DFT results

Q: What does PBEsol ΔSCF on HSE06 geometries give for a Si atom (bonded to 1 H at 1.48 Å and 3 Si at 2.31 to 2.33 Å; bonded to the added H; 2.1 Å into the Si from the interface) at a Si vacancy with added 3 H (charge 0; spin moment 1 μB; 3.3 Å into the Si from the interface) in a stack of (001)Si/SiO₂ structure (model no. 3) (remark: atoms' shifts narrowly missed their lab check; one small model of the interface; the frozen core made Si's shifts 12% too large in test molecules)?
A: The initial-state contribution to the Si 2p core-level shift relative to the same atom without the defect is -0.27 eV and the final-state (screening) contribution to the Si 2p binding energy shift relative to the same atom in the defect-free structure is 0.20 eV.